First-principles data

When the neutral In vacancy (site 1 of 2) in ordered In0.75Ga0.25P [No. 115] (32-atom cell) is calculated with r2SCAN meta-GGA, the average nearest-neighbor outward relaxation at the defect site is -0.149 Å and the greatest distance moved by any host atom is 0.194 Å. We ran r2SCAN meta-GGA on the neutral Cl vacancy in Fr2AgInCl6 [No. 225] (40-atom cell) and found that its average nearest-neighbor outward relaxation at the defect site is 0.059 Å and its greatest distance moved by any host atom is 0.154 Å.